Calculated properties

Task: estimate the r2SCAN result for the (10-10) surface of HfN (P63/mmc) (8.1 Å film).
Answer: E_vac − EF 3.94 eV
Experiment gives HfN (Fm-3m) a work function of 3.7 eV.

Task: estimate the PBEsol result for a (100) thin film of PdPb2 (≈14 Å thick, Pb → In substitution at the outermost Pb sites).
Answer: E_vac − EF 4.03 eV

Task: estimate the BEEF-vdW result for the (010) surface plane of nickel arsenic sulfide (NiAsS) (Pca21) (11.2-Å-thick slab).
Answer: E_vac − EF 5.07 eV

Q: What does HISS give for the (110) surface of NaO3 (Imm2) (13.4 Å film)?
A: The E_vac − EF is 5.25 eV.